La16MgPd15Sb32 (I-42m) by r2SCAN+rVV10 → calculated electronic band gap 0.00 eV
NaBe7Sn8As16 (I-4) by r²SCAN → net magnetization 0.00 μB/atom
MgNd2Se4 (Fd-3m) by r2SCAN+rVV10 → E_form -1.92 eV/atom
Sr3Ga3N5 (C2/c) by r²SCAN → mean atomic volume 15.6 Å³ per atom
Ge4InSn2Te8 (P-1) by r2SCAN+rVV10 → net magnetization 0.00 μB/atom
HoO9Ta3 (P21/m), H_i defect by the study of a defect in HSE06 (with r2SCAN's lattice and size correction) (remark: 4f levels left out) → defect acceptor charge transition level (CTL) relative to E_V from the HSE06 hybrid functional 4.50 eV, deepest defect level from the nearest band edge (HSE06) 0.45 eV, depth of the hydrogen interstitial donor level below the conduction band edge, from HSE06 0.45 eV, E_f(H_i⁺, E_F = E_VBM) from HSE06 referenced to H2(g) -3.27 eV
Ba3N4W (Pbca) by HSE06 → mean atomic volume 21.7 Å³ per atom
Al2CoHf (Cmcm) by phonons alone in r2SCAN, at 300 K → electronic mean free path ℓ at T = 300 K calculated with r²SCAN 6.5 nm
HoRh4Si2 (Pnma), (110) slab by r²SCAN → E_vac − E_F 4.01 eV
Al5Cu4Ni (C2/m), (11-2) slab, treated as non-magnetic by r²SCAN → γ_surf 1.69 J/m²
RuSSe (P213) by r²SCAN → E_form -0.59 eV/atom
ZrWMoO8 (P3m1), (11-20) surface by r2SCAN+D4 → γ_surf 0.94 J/m²
AlInTe4Zn (I-4) by HSE06+D3 → mean atomic volume 30.6 Å³ per atom
Si2Zr3 (P4/mbm), dilute Cu impurity by r²SCAN → Cu solution energy E_sol 0.24 eV, Cu solution enthalpy at saturation 0.38 eV, misfit volume of Cu 0.3 Å³, change in heat of solution ΔH_sol on going from the elemental reference to saturation 0.14 eV
BaCaGe (Pnma) by r²SCAN → B_0 32 GPa
LiBiS2 (R-3m) by r2SCAN+rVV10 → density ρ 5.49 g/cm3, decomposition energy ΔE_d (compound minus competing phases) -9 meV/atom, cohesive energy 3.45 eV/atom
CrVO3 (R3c) by r2SCAN+U+rVV10 → E_form -2.45 eV/atom
Ba2Cu2HfSe5 (C2/m) by r²SCAN → density ρ 6.46 g/cm3, decomposition energy ΔE_d (compound minus competing phases) -4 meV/atom, cohesive energy 4.60 eV/atom
In5KS8 (C2/m) by HSE06 → calculated electronic band gap 2.39 eV
fluorite-type CoSi2, B_i defect by r²SCAN (remark: with one Co atom pushed out of its site) → relaxation volume of one B interstitial 4.9 Å³
Sr2Cu3O5 (Cmmm), (111) surface by RPBE → DFT-RPBE adsorption energy E_ad of molecularly adsorbed O2 -0.43 eV
AuHgK (C2/m) by r²SCAN → density ρ 8.69 g/cm3, decomposition energy ΔE_d (compound minus competing phases) -3 meV/atom, cohesive energy 1.91 eV/atom, density of states at the Fermi level 0.26 per eV per atom
Sb2Se3 (R-3m) by HSE06+D3 → net magnetization 0.00 μB/atom
CaS4Y2 (Pnma) by HSE06 → calculated electronic band gap 2.46 eV